Calculated properties

Co solute at the (11-21)[1-100] STGB in hcp Ru, sitting substitutionally on Ru positions, solute excess counted as 2.39 solute atoms per nm² by DFT (r2SCAN) (remark: the functionals differ on the solute's moment) -> μ(Co solute) 1.82 μ_B
Co substituting for Si at the Σ11 (113)[1-10] symmetric tilt grain boundary in fluorite CoSi2, 1.07 solute atoms per nm² by DFT (LDA) (remark: the functionals differ on the solute's moment) -> μ(Co solute) 0.00 μ_B